First-principles data

At the PBEsol on HSE06 geometries level, a substitutional nitrogen impurity at the oxygen site adjacent to an indium-site vacancy (N(O)–V(In)) in InGaZnO₄ (IGZO) (space group P2/m) (Ga and Zn ordered in rows, charge 0, spin 1, on the In site with 6 O at a mean 2.19 Å and the O site with 1 Ga and 3 In at a mean 2.15 Å, about C1 symmetry, nucleus: O with 2 Ga at 1.87 to 2.19 Å and 2 Zn at 1.95 to 1.97 Å, 3.06 Å from the atom with the most spin) shows a ¹⁷O A_iso of -4.89 MHz, a ¹⁷O anisotropic hfi parameter (A∥ − a)/2 of -2.22 MHz and a net spin within the atom's Voronoi cell of 0.026 electrons.

At the r2SCAN on HSE06 geometries level, B on Si's site next to N on O's site in α-quartz SiO2 (space group P3221) (charge +1, spin 1/2, about C1 symmetry, nucleus: O with 1 B at 1.33 Å and 1 Si at 1.64 Å, 2.44 Å from the atom with the most spin) (remark: in a test radical the isotropic part was over 25% off the all-electron value) shows a ¹⁷O A_iso of -4.45 MHz and a ¹⁷O anisotropic hfi parameter (A∥ − a)/2 of -5.19 MHz.

According to PBEsol on HSE06 geometries, a substitutional magnesium impurity at the titanium site (Mg(Ti)) in tetragonal strontium titanium oxide (space group I4/mcm) (charge -1, spin 1/2, about C1 symmetry, nucleus: O with 2 Ti at 1.90 to 2.06 Å and 4 Sr at 2.75 to 2.79 Å, 5.18 Å from the atom with the most spin) (remark: this charge is never the stable one; some of the distortion may be the host's own) has a ¹⁷O A_iso of -4.07 MHz, a ¹⁷O anisotropic hfi parameter (A∥ − a)/2 of -9.93 MHz and a net spin within the atom's Voronoi cell of 0.064 electrons.

According to HSE06, Al on Hf's site next to N on O's site in monoclinic HfO2 (space group P21/c) (charge +3, spin 1/2, on the O site with 3 Hf at a mean 2.08 Å, about C1 symmetry, nucleus: O with 1 Al at 1.85 Å and 3 Hf at 2.19 to 2.26 Å, 2.61 Å from the atom with the most spin) has a ¹⁷O A_iso of -2.27 MHz, a ¹⁷O anisotropic hfi parameter (A∥ − a)/2 of -2.23 MHz, an oxygen-17 quadrupole coupling constant (QCC) of 1.18 MHz, a quadrupolar asymmetry parameter ηQ of 0.61, a net spin within the atom's Voronoi cell of 0.012 electrons and an atomic p spin population ρp (PAW sphere) of 0.009 electrons.